Simulation summary

When the reaction [C8H11O2Si]* + Mo(CO)6 → [C8H11O2Si]Mo(CO)5* + CO at a full inhibitor layer of trimethoxy(phenyl)silane (bound by SiPh(OMe)3 + H* → SiC8H11O2* + CH4O; 2.1 per nm²), less one molecule per cell, on a-SiO2 (4.1 OH/nm²) (1.45 nm² cell, gas at 10 Pa) is calculated with transition-state theory on r2SCAN+rVV10 (remark: not checked against measurements; one patch of a glass that a learned potential made; the reference layer relaxed to a lower form; the slab has a lower form; with estimated vibrations), the log10 of the net rate per site in s⁻¹, ignoring competing reactions (150 °C) is -11.9, the log10 of the net rate per site in s⁻¹, ignoring competing reactions (250 °C) is -9.7 and the log10 of the net rate per site in s⁻¹, ignoring competing reactions (350 °C) is -8.2.
When the reaction Hf(NEtMe)4 → C12H31HfN4* + H* (by C-H scission; Hf(NEtMe)4 = tetrakis(ethylmethylamido)hafnium) at a full inhibitor layer of aniline (bound by aniline → C6H6N* + ½ H2; 1.9 per nm²) on Ru (0001), bare (1.57 nm² cell, gas at 10 Pa) is calculated with transition-state theory on optB88-vdW//r2SCAN+rVV10 (remark: not checked against measurements; assumes that the H is carried off; with estimated vibrations), the log10 of the net rate per site in s⁻¹, ignoring competing reactions (150 °C) is -1.0, the log10 of the net rate per site in s⁻¹, ignoring competing reactions (250 °C) is -2.1 and the log10 of the net rate per site in s⁻¹, ignoring competing reactions (350 °C) is -2.9.
We ran transition-state theory on rev-vdW-DF2//r2SCAN+rVV10 on the reaction C4H9* → C4H8 + H* at a full inhibitor layer of butanethiol (bound by BuSH → C4H9* + S* + ½ H2; 2.7 per nm²) on W (110), bare (1.48 nm² cell) (remark: r2SCAN+rVV10 missed its lab check on layers' densities and losses; the loss may only thin the layer) and found that its log10 of the net rate per site in s⁻¹, ignoring competing reactions (150 °C) is 5.4, its log10 of the net rate per site in s⁻¹, ignoring competing reactions (250 °C) is 7.8, its log10 of the net rate per site in s⁻¹, ignoring competing reactions (350 °C) is 9.5 and its log10 of the net rate per site in s⁻¹, ignoring competing reactions (450 °C) is 10.6.
When the reaction N-H* + Hf(NMe2)4 → N-Hf(NMe2)3* + HNMe2 (Hf(NMe2)4 = tetrakis(dimethylamido)hafnium) at a full inhibitor layer of bis(dimethylamino)dimethylsilane (bound by SiMe2(NMe2)2 + H* → SiC4H12N* + C2H7N; 2.0 per nm²) on β-Si3N4(0001) with 6.0 OH/nm² and 6.0 NH/nm² (1.50 nm² cell, gas at 10 Pa) is calculated with transition-state theory on r2SCAN+rVV10 (remark: not checked against measurements; a surface atom is drawn up, over an unknown barrier; from a constrained structure, not a true saddle; other bonds change too; the final products' energy is unknown; the slab has a lower form; with estimated vibrations), the log10 of the net rate per site in s⁻¹, ignoring competing reactions (150 °C) is -55.7, the log10 of the net rate per site in s⁻¹, ignoring competing reactions (250 °C) is -45.6 and the log10 of the net rate per site in s⁻¹, ignoring competing reactions (350 °C) is -38.7.
We ran transition-state theory on HSE06-D3(BJ)//r2SCAN+rVV10 on the reaction O-[C4H12NSi]* + MoO2Cl2 → O-MoOCl2(O[C4H12NSi])* at a full inhibitor layer of bis(dimethylamino)dimethylsilane (bound by SiMe2(NMe2)2 + H* → SiC4H12N* + C2H7N; 1.8 per nm²), less one molecule per cell, on a-Al2O3 (7.2 OH/nm²) (1.11 nm² cell, gas at 10 Pa) (remark: not checked against measurements; an unconfirmed saddle; one patch of a glass that a learned potential made; other bonds change too; the product can fall back, so it assumes a further step that takes 1 s; the slab has a lower form; with estimated vibrations) and found that its log10 of the net rate per site in s⁻¹, ignoring competing reactions (250 °C) is -4.1, its log10 of the net rate per site in s⁻¹, ignoring competing reactions (400 °C) is -5.4 and its log10 of the net rate per site in s⁻¹, ignoring competing reactions (550 °C) is -6.9.
When the reaction [C2H3O2]* + Hf(NEtMe)4 → NEtMe* + [C2H3O2]Hf(NEtMe)3* (Hf(NEtMe)4 = tetrakis(ethylmethylamido)hafnium) at a full inhibitor layer of acetic acid (bound by AcOH + OH* → C2H3O2* + H2O; 6.7 per nm²), less one molecule per cell, on a-HfO2 (6.7 OH/nm²) (1.19 nm² cell, gas at 10 Pa) is calculated with transition-state theory on ωB97M-V//r2SCAN+rVV10 (remark: not checked against measurements; an unconfirmed saddle; crowded by its periodic images; one patch of a glass that a learned potential made; the product can fall back, so it assumes a further step that takes 1 s; with estimated vibrations), the log10 of the net rate per site in s⁻¹, ignoring competing reactions (150 °C) is -24.4, the log10 of the net rate per site in s⁻¹, ignoring competing reactions (250 °C) is -23.6 and the log10 of the net rate per site in s⁻¹, ignoring competing reactions (350 °C) is -23.1.